crystal  space group  system  method  remark  result
dissociation of adsorbed Si2H6 into 2 adsorbed SiH3 on Mo(110) at a Br precoverage of 3.6 nm⁻²  -  surface cell area 1.12 nm²  r2SCAN+rVV10//rev-vdW-DF2  not checked against measurements; an adsorbate has partly split; it may split as it lands; an adsorbed state may be short-lived  reaction energy E_rxn, non-interacting separate adsorbates -0.38 eV
GaAs  -  Se(As)–Va(As) complex, spin magnetic moments of 0 and 1 μB in charge states +2 and +1, respectively  DD-r2SCAN  one charge is never the lowest (negative U); the pair isn't bound at some charges  mass-weighted displacement ΔQ between charge states +2 and +1 8.23 amu^½ Å; largest single-atom relaxation between charge states +2 and +1 0.70 Å
OsAl  Pm-3m  I bound to the Os vacancy  r2SCAN+rVV10 on rescaled r2SCAN geometries  not checked against measurements; the lowest interstitial has a host atom off its site, which may take a high barrier to reach; the small cell strains the interstitial, raising its energy  log10 of the vacancy concentration per host atom required to trap 50% of the I at 100 °C -102.3; log10 of the vacancy concentration per host atom required to trap 50% of the I at 400 °C -56.7; log10 of the vacancy concentration per host atom required to trap 50% of the I at 800 °C -35.5
monoclinic HfO2  P21/c  La on Hf's site next to interstitial H, charge 0, C1 symmetry, local vibrational mode: the highest of 2, mainly a stretch of O-H  PBEsol at r2SCAN's lattice  -  harmonic frequency 3272 cm-1
amorphous InGaZnO4 with 6.9 OH/nm²  -  band of the symmetric Mo-O stretch of O bonded to Mo (one mode per cell) at the reacting site before the step O-H* + O-MoO2Cl* → (O)2MoO2* + HCl (earlier: MoO2Cl2 binds at O-H and loses Cl as HCl), cell area 1.2 nm²  r2SCAN+rVV10  such values missed their lab check in r2SCAN+rVV10; one small patch, and a learned potential made the glass  harmonic vibrational frequency 986 cm-1; ν̃_harm with H replaced by ²H 986 cm-1
amorphous indium gallium zinc oxide with an atomic ratio of In:Ga:Zn = 3:2:1  -  O atom (bonded to 2 In and 2 Ga; 3.63 Å from the defect) at interstitial H (charge -1; as a hydroxyl; nearest metals Ga at 2.4 Å, Ga at 2.5 Å, Zn at 2.5 Å, In at 2.7 Å and In at 2.7 Å)  LAK on r2SCAN geometries  such values missed their lab check; a learned potential made the glass; it may ionize in a larger cell; metals trap two of the electrons, and in HSE06 such forms are almost never as stable as charge +1  electric quadrupole coupling constant C_Q of the O-17 nucleus -2.15 MHz
h-BN  P63/mmc  B(N)–Va(N) complex, at the measured lattice, charge 0, spin 1/2, about Cs symmetry, nucleus: N with 3 B at 1.39 to 1.44 Å, 2.51 Å from the atom with the most spin  HSE06 hybrid DFT  -  ¹⁴N isotropic hyperfine coupling constant 0.76 MHz; axial part b of the ¹⁴N hyperfine interaction (A∥ = a_iso + 2b) 2.07 MHz; ¹⁴N NQCC -0.99 MHz; asymmetry parameter η 0.17; ∫(ρ↑ − ρ↓) dV over the atom's Voronoi cell 0.037 electrons; s-projected spin magnetization within the atom's PAW sphere 0.001 electrons
the gas-phase reaction Mo(CO)5 + SiH(OSiH3)3 → MoH(Si(OSiH3)3)(CO)5  -  second reactant: a molecular model of a hydride; surface modeled: silica  ωB97M-V//ωB97X-D3(BJ)  not checked against measurements; the bond is only partly broken in the product  ΔH_r(T = 298 K) -83.1 kJ/mol; Gibbs free energy change for the reaction at 100 °C and 1 bar -15.9 kJ/mol; Gibbs free energy change for the reaction at 200 °C and 1 bar 2.9 kJ/mol; Gibbs free energy change for the reaction at 300 °C and 1 bar 21.5 kJ/mol; Gibbs free energy change for the reaction at 400 °C and 1 bar 40.1 kJ/mol